crystal; case; functional; remark; area-normalised count of contacts from film magnesium to electrode tungsten [per nm²]; shortest Mg(film)–W(electrode) distance [Å]; avg. contact length, film Mg to electrode W [Å]
W(110)/wz-Zn0.67Mg0.33O(0001)/W(110) heterostructure under short-circuit conditions; 8 cation planes thick, ordered alloy with zigzag chains of the rarer cation, bcc W strained to fit the film, single domain, at the interface that the polarization points toward; r²SCAN+rVV10; "not checked against measurements; the electrode is strained by up to 5.7%; an interface reacted; the film reconstructed here"; 9.8; 2.96; 3.34